Computed values

Crystal, Space group, System, Functional, Formation enthalpy [eV atom⁻¹], experimental value
Sr2TaN3, C2/c, -, r2SCAN, -1.36, -
NiPt2, P-3m1, -, PBEsol, -0.04, -
Hf2MoC3, C2/m, -, r2SCAN, -0.70, -
PdZrTe2, P3m1, -, r2SCAN, -0.77, -
Al4BiSb3, Pmn21, -, r2SCAN+rVV10, -0.16, -
Hf, Amm2, -, r2SCAN, 0.10, -
AgIn5Se4S4, F-43m, -, r2SCAN+rVV10, -0.65, -
RbLuO2, P63/mmc, -, r2SCAN, -2.95, -
Ti3AlSi5, Cmcm, -, r2SCAN, -0.55, -
C14 TiCr2, -, no spin, r2SCAN, 0.10, -
orthorhombic PdSi, -, -, r2SCAN, -0.51, "formation enthalpy = -57.7 kJ/mol, or -0.299 eV/atom (298 K)"
Ti2TaIr3, Pmma, -, r2SCAN, -0.81, -
BaTa2Se4, Pbcm, -, r2SCAN, -1.30, -
SiPSe, C2, -, rev-vdW-DF2, -0.25, -
Ca7Mn16BeAs16, Pm, -, r2SCAN, -0.82, -
CaNbBO, Cmcm, -, r2SCAN, -1.74, -